Computed values

When Ge2TeS3 (C2) is calculated with r2SCAN+rVV10, the magnetic moment is 0.0 μ_B/atom.
We ran PBE on ScLa3 (Pm-3m) and found that its magnetic moment is 0.0 μ_B/atom.
When Ruddlesden-Popper MnSr2O4 is calculated with r2SCAN+U, the magnetic moment is 0.0 μ_B/atom.
We ran r2SCAN on Ga2CdO4 spinel and found that its magnetic moment is 0.0 μ_B/atom.